Relaxed structures from a DFT study of MoOF4 adsorbed on Mo(110) precovered with 10.7 O per nm²

They can include metastable forms and reference structures, such as a clean host or a free molecule. Learned potentials proposed many of the starting structures, and made any amorphous part.

A slab (F4Mo65O13), relaxed in rev-vdW-DF2 with the first 32 atoms held:
82
Lattice="10.9074 0 0 -3.6358 10.2836 0 0 0 25" pbc="T T F"
Mo 0 0 6
Mo 2.727 0 6
Mo 5.454 0 6
Mo 8.181 0 6
Mo -0.909 2.571 6
Mo 1.818 2.571 6
Mo 4.545 2.571 6
Mo 7.272 2.571 6
Mo -1.818 5.142 6
Mo 0.909 5.142 6
Mo 3.636 5.142 6
Mo 6.363 5.142 6
Mo -2.727 7.713 6
Mo 0 7.713 6
Mo 2.727 7.713 6
Mo 5.454 7.713 6
Mo 0.909 1.285 8.226
Mo 3.636 1.285 8.226
Mo 6.363 1.285 8.226
Mo 9.089 1.285 8.226
Mo 0 3.856 8.226
Mo 2.727 3.856 8.226
Mo 5.454 3.856 8.226
Mo 8.181 3.856 8.226
Mo -0.909 6.427 8.226
Mo 1.818 6.427 8.226
Mo 4.545 6.427 8.226
Mo 7.272 6.427 8.226
Mo -1.818 8.998 8.226
Mo 0.909 8.998 8.226
Mo 3.636 8.998 8.226
Mo 6.363 8.998 8.226
Mo 4.568 2.504 10.447
Mo 1.826 2.58 10.438
Mo 0.921 5.155 10.443
Mo 2.743 7.664 10.435
Mo 5.502 7.651 10.447
Mo 1.837 10.224 10.439
Mo 10.903 0.006 10.474
Mo 7.32 2.531 10.479
Mo 9.983 2.601 10.504
Mo 3.668 5.077 10.454
Mo 6.398 5.092 10.453
Mo 9.07 5.176 10.469
Mo -0.003 7.71 10.468
Mo 8.144 7.725 10.536
Mo 4.594 10.249 10.47
Mo -0.9 10.281 10.459
Mo 6.465 0.945 12.628
Mo 5.567 3.523 12.636
Mo 0.078 3.993 12.626
Mo 4.706 6.101 12.644
Mo 3.756 8.655 12.635
Mo 3.752 1.199 12.702
Mo 1.006 1.403 12.652
Mo 2.829 3.767 12.706
Mo 2.008 6.344 12.679
Mo -0.849 6.598 12.67
Mo 1.041 8.905 12.733
Mo -1.726 9.119 12.67
Mo 6.289 9.413 12.83
Mo 8.002 4.491 12.879
Mo 8.907 1.788 12.971
Mo 7.313 6.99 13.499
O 8.051 0.049 13.703
O 7.165 2.615 13.71
O 5.365 7.81 13.711
O 10.401 0.774 13.833
O 9.445 3.529 13.833
O 6.279 5.171 13.775
O 5.06 0.238 13.911
O 2.255 0.436 13.865
O 4.147 2.804 13.898
O 1.316 3.03 13.859
O 3.299 5.384 13.886
O 2.366 7.937 13.907
O -0.406 8.18 14.049
F 0.474 5.645 14.074
Mo -1.932 7.503 15.127
F 7.073 7.003 15.635
F -2.328 9.167 15.885
F -1.323 5.955 15.962

A slab (F4Mo65O13), relaxed in rev-vdW-DF2 with the first 32 atoms held:
82
Lattice="10.9074 0 0 -3.6358 10.2836 0 0 0 25" pbc="T T F"
Mo 0 0 6
Mo 2.727 0 6
Mo 5.454 0 6
Mo 8.181 0 6
Mo -0.909 2.571 6
Mo 1.818 2.571 6
Mo 4.545 2.571 6
Mo 7.272 2.571 6
Mo -1.818 5.142 6
Mo 0.909 5.142 6
Mo 3.636 5.142 6
Mo 6.363 5.142 6
Mo -2.727 7.713 6
Mo 0 7.713 6
Mo 2.727 7.713 6
Mo 5.454 7.713 6
Mo 0.909 1.285 8.226
Mo 3.636 1.285 8.226
Mo 6.363 1.285 8.226
Mo 9.089 1.285 8.226
Mo 0 3.856 8.226
Mo 2.727 3.856 8.226
Mo 5.454 3.856 8.226
Mo 8.181 3.856 8.226
Mo -0.909 6.427 8.226
Mo 1.818 6.427 8.226
Mo 4.545 6.427 8.226
Mo 7.272 6.427 8.226
Mo -1.818 8.998 8.226
Mo 0.909 8.998 8.226
Mo 3.636 8.998 8.226
Mo 6.363 8.998 8.226
Mo -1.812 5.14 10.449
Mo 0.948 5.114 10.432
Mo 0.032 7.702 10.419
Mo -0.886 2.563 10.477
Mo 1.833 2.554 10.469
Mo 4.547 2.554 10.475
Mo 7.289 2.565 10.487
Mo 3.659 5.115 10.456
Mo 6.373 5.14 10.466
Mo -2.699 7.681 10.499
Mo 2.754 7.695 10.463
Mo 5.504 7.682 10.51
Mo -3.614 10.257 10.495
Mo -0.899 10.268 10.462
Mo 1.843 10.28 10.465
Mo 4.586 10.263 10.483
Mo 8.196 3.772 12.648
Mo -0.738 6.361 12.616
Mo 1.967 6.428 12.619
Mo -1.668 8.977 12.625
Mo 0.98 1.214 12.722
Mo 3.712 1.24 12.709
Mo 6.436 1.205 12.733
Mo 9.176 1.157 12.723
Mo -0.016 3.779 12.658
Mo 2.712 3.835 12.747
Mo 5.479 3.758 12.706
Mo 4.659 6.333 12.686
Mo 3.747 8.94 12.699
Mo 1.033 8.976 12.689
Mo 7.474 6.37 12.87
Mo 6.471 8.889 12.893
O 9.498 2.874 13.843
O 2.326 8.023 13.85
O 2.283 0.282 13.876
O 5.029 0.309 13.903
O 7.756 0.267 13.91
O 10.497 0.255 13.947
O 1.3 2.906 13.877
O 4.064 2.876 13.893
O 6.836 2.853 13.87
O 5.98 5.38 13.855
O 3.154 5.469 13.874
O -0.417 8.01 13.903
O 4.985 7.969 13.891
F -0.223 5.614 14.663
F 7.152 7.596 14.706
Mo -1.82 6.875 14.921
F 8.453 5.535 16.027
F -1.816 8.421 15.987

A slab (F4Mo65O13), relaxed in rev-vdW-DF2 with the first 32 atoms held:
82
Lattice="10.9074 0 0 -3.6358 10.2836 0 0 0 25" pbc="T T F"
Mo 0 0 6
Mo 2.727 0 6
Mo 5.454 0 6
Mo 8.181 0 6
Mo -0.909 2.571 6
Mo 1.818 2.571 6
Mo 4.545 2.571 6
Mo 7.272 2.571 6
Mo -1.818 5.142 6
Mo 0.909 5.142 6
Mo 3.636 5.142 6
Mo 6.363 5.142 6
Mo -2.727 7.713 6
Mo 0 7.713 6
Mo 2.727 7.713 6
Mo 5.454 7.713 6
Mo 0.909 1.285 8.226
Mo 3.636 1.285 8.226
Mo 6.363 1.285 8.226
Mo 9.089 1.285 8.226
Mo 0 3.856 8.226
Mo 2.727 3.856 8.226
Mo 5.454 3.856 8.226
Mo 8.181 3.856 8.226
Mo -0.909 6.427 8.226
Mo 1.818 6.427 8.226
Mo 4.545 6.427 8.226
Mo 7.272 6.427 8.226
Mo -1.818 8.998 8.226
Mo 0.909 8.998 8.226
Mo 3.636 8.998 8.226
Mo 6.363 8.998 8.226
Mo 2.734 0.003 10.449
Mo 4.572 2.513 10.448
Mo 0.922 5.134 10.444
Mo 6.402 5.118 10.448
Mo 2.741 7.641 10.442
Mo 10.88 0.026 10.486
Mo 7.324 2.522 10.487
Mo 1.829 2.574 10.457
Mo 9.972 2.591 10.519
Mo 3.687 5.084 10.481
Mo 9.066 5.169 10.496
Mo 0.007 7.703 10.451
Mo 5.505 7.671 10.46
Mo -2.735 7.764 10.468
Mo 1.827 10.209 10.45
Mo 4.571 10.239 10.469
Mo 5.577 3.469 12.618
Mo 4.726 6.203 12.607
Mo -1.712 9.132 12.643
Mo 6.435 0.892 12.651
Mo 3.747 1.186 12.704
Mo 0.969 1.369 12.681
Mo 2.835 3.762 12.732
Mo 0.082 3.967 12.674
Mo 1.939 6.293 12.703
Mo -0.837 6.539 12.661
Mo 3.7 8.616 12.659
Mo 0.978 8.874 12.733
Mo 7.454 6.793 12.817
Mo 6.219 9.281 12.75
Mo 8.069 4.262 12.854
Mo 8.95 1.644 12.988
O 6.341 5.191 13.63
O 7.178 2.52 13.719
O 4.405 10.214 13.741
O 5.024 0.198 13.922
O 2.259 0.423 13.873
O 10.421 0.643 13.855
O 4.153 2.793 13.903
O 1.359 2.992 13.882
O 9.49 3.366 13.907
O 3.34 5.392 13.85
O 0.448 5.578 13.872
O 2.326 7.914 13.913
O -0.551 8.143 14.01
F 6.694 7.959 14.487
Mo -2.148 7.376 15.113
F -2.322 9.084 15.822
F -0.775 6.513 16.006
F 7.643 6.243 16.067

A slab (F4Mo65O13), relaxed in rev-vdW-DF2 with the first 32 atoms held:
82
Lattice="10.9074 0 0 -3.6358 10.2836 0 0 0 25" pbc="T T F"
Mo 0 0 6
Mo 2.727 0 6
Mo 5.454 0 6
Mo 8.181 0 6
Mo -0.909 2.571 6
Mo 1.818 2.571 6
Mo 4.545 2.571 6
Mo 7.272 2.571 6
Mo -1.818 5.142 6
Mo 0.909 5.142 6
Mo 3.636 5.142 6
Mo 6.363 5.142 6
Mo -2.727 7.713 6
Mo 0 7.713 6
Mo 2.727 7.713 6
Mo 5.454 7.713 6
Mo 0.909 1.285 8.226
Mo 3.636 1.285 8.226
Mo 6.363 1.285 8.226
Mo 9.089 1.285 8.226
Mo 0 3.856 8.226
Mo 2.727 3.856 8.226
Mo 5.454 3.856 8.226
Mo 8.181 3.856 8.226
Mo -0.909 6.427 8.226
Mo 1.818 6.427 8.226
Mo 4.545 6.427 8.226
Mo 7.272 6.427 8.226
Mo -1.818 8.998 8.226
Mo 0.909 8.998 8.226
Mo 3.636 8.998 8.226
Mo 6.363 8.998 8.226
Mo 4.557 2.554 10.439
Mo 3.658 5.138 10.446
Mo 8.185 7.685 10.445
Mo 1.834 10.277 10.422
Mo 2.727 0.005 10.479
Mo -0.857 2.539 10.494
Mo 1.865 2.529 10.505
Mo 7.293 2.546 10.473
Mo -1.789 5.119 10.488
Mo 0.956 5.111 10.486
Mo 6.38 5.119 10.474
Mo 0.014 7.691 10.462
Mo 2.743 7.702 10.458
Mo 5.459 7.704 10.46
Mo -3.608 10.275 10.499
Mo 4.562 10.266 10.46
Mo 6.415 1.326 12.645
Mo 5.573 3.878 12.627
Mo 0.911 8.938 12.638
Mo 3.778 1.204 12.694
Mo 9.196 1.23 12.692
Mo 0.157 3.772 12.728
Mo 2.914 3.8 12.689
Mo 8.33 3.826 12.733
Mo -0.808 6.315 12.72
Mo 1.922 6.36 12.703
Mo 4.625 6.407 12.699
Mo 7.363 6.381 12.712
Mo -1.803 8.901 12.658
Mo 6.393 8.905 12.691
Mo 3.613 9.012 12.737
Mo 0.97 1.161 13.025
O 7.677 0.388 13.846
O 6.833 2.924 13.84
O 10.377 0.224 13.936
O 1.587 2.876 13.885
O 9.64 2.877 13.898
O 0.513 5.406 13.889
O 3.248 5.416 13.878
O 5.943 5.453 13.867
O 8.685 5.453 13.916
O 2.219 8.037 13.85
O 4.955 8.047 13.882
O 7.722 8.007 13.881
O -0.443 8.069 13.972
F 3.998 1.291 14.788
Mo -0.62 9.789 15.005
F 1.546 0.764 15.179
F 0.968 9.351 15.88
F -1.68 8.731 16.103

A slab (F4Mo65O13), relaxed in rev-vdW-DF2 with the first 32 atoms held:
82
Lattice="10.9074 0 0 -3.6358 10.2836 0 0 0 25" pbc="T T F"
Mo 0 0 6
Mo 2.727 0 6
Mo 5.454 0 6
Mo 8.181 0 6
Mo -0.909 2.571 6
Mo 1.818 2.571 6
Mo 4.545 2.571 6
Mo 7.272 2.571 6
Mo -1.818 5.142 6
Mo 0.909 5.142 6
Mo 3.636 5.142 6
Mo 6.363 5.142 6
Mo -2.727 7.713 6
Mo 0 7.713 6
Mo 2.727 7.713 6
Mo 5.454 7.713 6
Mo 0.909 1.285 8.226
Mo 3.636 1.285 8.226
Mo 6.363 1.285 8.226
Mo 9.089 1.285 8.226
Mo 0 3.856 8.226
Mo 2.727 3.856 8.226
Mo 5.454 3.856 8.226
Mo 8.181 3.856 8.226
Mo -0.909 6.427 8.226
Mo 1.818 6.427 8.226
Mo 4.545 6.427 8.226
Mo 7.272 6.427 8.226
Mo -1.818 8.998 8.226
Mo 0.909 8.998 8.226
Mo 3.636 8.998 8.226
Mo 6.363 8.998 8.226
Mo 4.569 2.506 10.446
Mo 1.825 2.57 10.447
Mo 0.905 5.142 10.441
Mo 3.664 5.067 10.443
Mo 5.484 7.663 10.441
Mo 1.839 10.214 10.437
Mo -0.008 0.029 10.488
Mo 7.319 2.538 10.504
Mo 9.981 2.613 10.539
Mo 6.399 5.111 10.452
Mo 9.068 5.191 10.49
Mo 2.747 7.634 10.454
Mo -0.017 7.705 10.472
Mo -2.729 7.753 10.472
Mo 4.593 10.241 10.494
Mo -0.899 10.28 10.452
Mo 6.449 0.895 12.647
Mo 5.528 3.466 12.644
Mo 0.036 3.976 12.638
Mo 4.697 6.054 12.633
Mo 1.931 6.317 12.646
Mo 3.725 1.177 12.703
Mo 1.007 1.368 12.675
Mo 2.776 3.771 12.718
Mo 7.225 6.822 12.689
Mo 3.791 8.614 12.658
Mo 1.059 8.893 12.688
Mo -1.765 9.076 12.733
Mo 8.039 4.268 12.826
Mo -0.92 6.525 12.801
Mo 6.312 9.437 12.826
Mo 8.921 1.695 12.977
O 6.367 5.138 13.636
O 5.538 7.745 13.65
O 7.134 2.542 13.733
O 4.404 10.269 13.735
O 5.041 0.208 13.913
O 2.253 0.401 13.903
O 10.424 0.75 13.897
O 4.109 2.789 13.903
O 1.284 3.032 13.872
O 9.477 3.409 13.878
O 3.215 5.4 13.874
O 2.341 7.894 13.869
O -0.377 8.222 13.965
F -0.655 5.913 14.846
Mo -1.791 7.646 15.224
F 7.746 6.413 15.451
F -2.946 8.99 15.816
F -0.479 8.032 16.476

A slab (F4Mo65O13), relaxed in rev-vdW-DF2 with the first 32 atoms held:
82
Lattice="10.9074 0 0 -3.6358 10.2836 0 0 0 25" pbc="T T F"
Mo 0 0 6
Mo 2.727 0 6
Mo 5.454 0 6
Mo 8.181 0 6
Mo -0.909 2.571 6
Mo 1.818 2.571 6
Mo 4.545 2.571 6
Mo 7.272 2.571 6
Mo -1.818 5.142 6
Mo 0.909 5.142 6
Mo 3.636 5.142 6
Mo 6.363 5.142 6
Mo -2.727 7.713 6
Mo 0 7.713 6
Mo 2.727 7.713 6
Mo 5.454 7.713 6
Mo 0.909 1.285 8.226
Mo 3.636 1.285 8.226
Mo 6.363 1.285 8.226
Mo 9.089 1.285 8.226
Mo 0 3.856 8.226
Mo 2.727 3.856 8.226
Mo 5.454 3.856 8.226
Mo 8.181 3.856 8.226
Mo -0.909 6.427 8.226
Mo 1.818 6.427 8.226
Mo 4.545 6.427 8.226
Mo 7.272 6.427 8.226
Mo -1.818 8.998 8.226
Mo 0.909 8.998 8.226
Mo 3.636 8.998 8.226
Mo 6.363 8.998 8.226
Mo 2.723 0.008 10.435
Mo 0.963 5.122 10.449
Mo 1.843 10.274 10.442
Mo -0.872 2.547 10.471
Mo 1.837 2.524 10.458
Mo 4.531 2.573 10.485
Mo 7.266 2.565 10.465
Mo -1.779 5.127 10.492
Mo 3.655 5.118 10.485
Mo 6.37 5.14 10.472
Mo -2.71 7.704 10.485
Mo 0.015 7.712 10.475
Mo 2.75 7.696 10.488
Mo 5.454 7.711 10.476
Mo 4.571 10.26 10.458
Mo 7.264 10.28 10.468
Mo 6.392 1.246 12.564
Mo 0.138 3.809 12.621
Mo 8.267 3.848 12.646
Mo -1.814 8.952 12.64
Mo 3.702 1.244 12.653
Mo 9.091 1.256 12.717
Mo -0.749 6.306 12.741
Mo 1.891 6.393 12.66
Mo 4.679 6.437 12.713
Mo 7.363 6.403 12.727
Mo 6.362 8.906 12.717
Mo 0.866 8.97 12.656
Mo 0.962 1.08 12.791
Mo 2.752 3.905 12.761
Mo 5.651 3.868 12.815
Mo 3.604 9.006 12.778
O 2.274 2.225 13.801
O 5.091 2.237 13.815
O 9.673 2.943 13.798
O -0.493 7.99 13.835
O 2.161 8.022 13.847
O 10.44 0.299 13.889
O 7.635 0.417 13.885
O 8.71 5.422 13.872
O 3.205 5.455 13.865
O 5.975 5.461 13.932
O 7.756 8.048 13.873
O 4.925 8.071 14.008
F 3.908 6.563 16.269
F 6.424 7.108 16.287
F 3.364 9.077 16.251
F 5.873 9.625 16.279
Mo 4.892 8.093 16.659
O 4.875 8.099 18.326

A slab (Mo64O12), relaxed in rev-vdW-DF2 with the first 32 atoms held:
76
Lattice="10.9074 0 0 -3.6358 10.2836 0 0 0 25" pbc="T T F"
Mo 0 0 6
Mo 2.727 0 6
Mo 5.454 0 6
Mo 8.181 0 6
Mo -0.909 2.571 6
Mo 1.818 2.571 6
Mo 4.545 2.571 6
Mo 7.272 2.571 6
Mo -1.818 5.142 6
Mo 0.909 5.142 6
Mo 3.636 5.142 6
Mo 6.363 5.142 6
Mo -2.727 7.713 6
Mo 0 7.713 6
Mo 2.727 7.713 6
Mo 5.454 7.713 6
Mo 0.909 1.285 8.226
Mo 3.636 1.285 8.226
Mo 6.363 1.285 8.226
Mo 9.089 1.285 8.226
Mo 0 3.856 8.226
Mo 2.727 3.856 8.226
Mo 5.454 3.856 8.226
Mo 8.181 3.856 8.226
Mo -0.909 6.427 8.226
Mo 1.818 6.427 8.226
Mo 4.545 6.427 8.226
Mo 7.272 6.427 8.226
Mo -1.818 8.998 8.226
Mo 0.909 8.998 8.226
Mo 3.636 8.998 8.226
Mo 6.363 8.998 8.226
Mo 2.728 0.009 10.446
Mo 4.545 2.565 10.448
Mo 0.027 7.704 10.449
Mo 1.845 10.25 10.428
Mo -0.872 2.534 10.487
Mo 1.845 2.56 10.47
Mo 7.283 2.551 10.481
Mo -1.786 5.122 10.495
Mo 0.956 5.119 10.473
Mo 3.633 5.146 10.471
Mo 6.377 5.138 10.481
Mo -2.709 7.708 10.464
Mo 2.752 7.699 10.458
Mo 5.455 7.713 10.476
Mo -3.619 10.278 10.484
Mo 4.558 10.265 10.479
Mo 3.732 1.221 12.555
Mo 5.529 3.896 12.64
Mo -0.859 6.306 12.649
Mo -1.765 8.839 12.628
Mo 0.89 8.997 12.573
Mo 9.183 1.213 12.719
Mo 6.396 1.348 12.67
Mo 0.11 3.711 12.704
Mo 8.311 3.793 12.734
Mo 1.832 6.425 12.724
Mo 7.327 6.365 12.74
Mo 4.61 6.455 12.719
Mo 6.407 8.901 12.721
Mo 3.625 9.045 12.75
Mo 1.001 1.142 12.804
Mo 2.915 3.861 12.793
O 2.409 2.183 13.819
O 0.461 5.372 13.843
O 10.537 0.267 13.908
O 7.673 0.413 13.886
O 9.634 2.85 13.909
O 6.806 2.962 13.858
O 3.186 5.468 13.903
O 5.901 5.467 13.897
O 8.684 5.451 13.896
O 7.807 8.012 13.889
O 2.124 8.125 13.853
O 4.957 8.093 13.922
